Computed values

Calculations on a C dangling bond (backed by three Si, a C adatom over a second-layer C) with added NH2 near the interface of SiO2 on the polar faces of 4H-SiC (0.4 Å into the amorphous SiO2 from interface 1, the Si face, (0001), of 4H-SiC against SiO2) with r2SCAN (remark: one site in one model; shallow levels aren't counted; a lower structure may be missing; the passivant also bonds to other atoms; the defect moves or rebonds away from this site; its depth differs with its charge) yield a thermodynamically stable charge state with EF at the 4H-SiC valence band maximum of 2 e and a defect charge state with the Fermi level at the conduction band edge of 4H-SiC of 0.00 e.